First-principles data

PbHgSSe in P63mc by rev-vdW-DF2 -> crystal density 7.444 g/cc, average nearest-neighbor distance 2.697 Å, a-axis lattice constant 4.150 Å, cell length c 15.52 Å, ⟨d⟩ from the Hg site to its 4 NNs 2.632 Å
cubic strontium stannate in Pm-3m by DFT-PBEsol -> crystal density 6.305 g/cc, average nearest-neighbor distance 2.199 Å, a-axis lattice constant 4.061 Å, ⟨d⟩ from the Sn site to its 6 NNs 2.031 Å [experiment: SrSnO3 (orthorhombic, Pnma): density 6.56 g/cm³ (powder, X-ray density)]
Zn3GeO4 in Cm, at 3 gigapascals by rev-vdW-DF2 -> crystal density 5.699 g/cc, average nearest-neighbor distance 1.974 Å, mean first-shell distance at the Zn site 2.202 Å
cubic cesium lead trifluoride in Pm-3m, under biaxial strain of +1% in the (001) plane by DFT-PBE -> crystal density 5.535 g/cc, average nearest-neighbor distance 2.658 Å, minimum first-shell coordination distance d_min of F 2.436 Å, maximum distance from F to its first-shell neighbors 2.472 Å, lattice strain perpendicular to the (001) planes -0.465 % [experiment: unstrained CsPbF3 (Pm-3m): density 6 g/cm³]
Sn2SiC in R3m by DFT (LDA) -> crystal density 5.607 g/cc, average nearest-neighbor distance 2.134 Å, a-axis lattice constant 3.837 Å, cell length c 19.34 Å, mean first-shell distance at the Sn site 2.456 Å
SiGeSeS3 in P1 by DFT-PBEsol -> crystal density 3.240 g/cc, average nearest-neighbor distance 2.182 Å, a-axis lattice constant 5.575 Å, lattice parameter b 5.682 Å, cell length c 5.923 Å, ⟨d⟩ from the Si site to its 4 NNs 2.176 Å
Ga2SeTe2 in R-3m by rev-vdW-DF2 -> crystal density 6.262 g/cc, average nearest-neighbor distance 2.754 Å, a-axis lattice constant 3.947 Å, cell length c 27.92 Å, ⟨d⟩ from the Ga site to its 6 NNs 2.784 Å
Sr2ZrHfO6 in Fm-3m by DFT-PBEsol -> crystal density 6.432 g/cc, average nearest-neighbor distance 2.226 Å, a-axis lattice constant 8.236 Å, ⟨d⟩ from the Hf site to its 6 NNs 2.053 Å
antiperovskite Li3OF by DFT-PBEsol -> crystal density 1.909 g/cc, average nearest-neighbor distance 1.975 Å, a-axis lattice constant 3.648 Å, ⟨d⟩ from the F site to its 12 NNs 2.580 Å
ordered GaSe0.75S0.25 in P3m1 by PBE+D3(BJ) (remark: doubtful) -> crystal density 4.814 g/cc, cell length c 15.71 Å
MgZnIn4O8 in F-43m by DFT-PBE -> crystal density 6.102 g/cc, average nearest-neighbor distance 2.095 Å, a-axis lattice constant 9.032 Å, ⟨d⟩ from the Mg site to its 4 NNs 2.051 Å
γ''-iron mononitride, ε_[110] = +0.8%, uniaxial by DFT-PBEsol -> crystal density 6.362 g/cc, average nearest-neighbor distance 1.807 Å, minimum first-shell coordination distance d_min of Fe 1.807 Å, maximum distance from Fe to its first-shell neighbors 1.811 Å, average transverse strain -0.291 %